We ran DD-PBE0 on HSE06 geometries on the Ga_{Sn}–Zn_{Sn} center in tetragonal rutile stannic oxide (charge -2, spin 1/2, about Cs symmetry, nucleus: Sn with 6 O at 1.99 to 2.11 Å, 3.71 Å from the atom with the most spin) (remark: the isotropic part lacks core polarization) and found that its ¹¹⁹Sn isotropic hyperfine parameter is 8.68 MHz and its ¹¹⁹Sn dipolar hyperfine coupling T (A∥ = a_iso + 2T) is -0.47 MHz.